First-principles data

Task: estimate the OFR2 result for the (10-11) face of Mg4YCu2 (R-3m) (t_film = 8.1 Å).
Answer: electronic DOS in a window of about ±0.2 eV centered on the Fermi energy 0.602 states/eV per atom

Task: estimate the HSE06 hybrid DFT result for Ag2Cd4InGaSe8 (Amm2).
Answer: theoretical energy gap 1.30 eV

Task: estimate the HSE06 hybrid DFT result for a neutral P vacancy (site 2 of 2) in MgP2 (Pna21) (48-atom cell).
Answer: theoretical widest gap in the density of states around EF 0.906 eV, theoretical HOMO-LUMO energy gap ΔEHL 0.906 eV, total magnetic moment per cell 1 μB and largest on-site spin moment 0.229 μB

Q: What does MGGAC give for a Ba-on-Ca substitution in CaTi2O4 (Cmcm) (with 16.7% barium)?
A: The electronic DOS in a window of about ±0.4 eV centered on the Fermi energy is 0.390 states/eV per atom.

Task: estimate the HISS result for a neutral Pt vacancy in PtAl4Si (R-3m) (24-atom cell).
Answer: electronic DOS in a window of about ±0.4 eV centered on the Fermi energy 0.249 states/eV per atom

Q: What does BEEF-vdW give for Sr3Lu2O5Te (P4/mmm)?
A: The volume is 19.7 Å3/atom.

Q: What does r2SCAN+D3(BJ) give for the (100) face of scandium niobate (C2/m) (t_film = 12.3 Å)?
A: The surface energy is 1.24 J/m^2.

Q: What does r2SCAN meta-GGA give for WAlN2 (P3m1)?
A: The electronic DOS in a window of about ±0.4 eV centered on the Fermi energy is 0.237 states/eV per atom.